cleavage of the Si–N bond in the silicon nitride model cluster SiF3-NHSiH3 by aqueous OH⁻ in the presence of N(CH3)4⁺, 3 further explicit waters, etchant at 1 mol/L, its parts already together, associative path
functional: ωB97M-V/C-PCM//B3LYP-D4
remark: this method missed its lab check
ΔG(separated reactants → product complex) at 25 °C: -111.5 kJ/mol

Cl-loss channel forming WHCl3⁻ in DEA to gaseous WHCl4
functional: PBE0-D3(BJ)//ωB97X-D3(BJ)
remark: not checked against measurements
thermochemical reaction threshold ΔE(0 K): 1.13 eV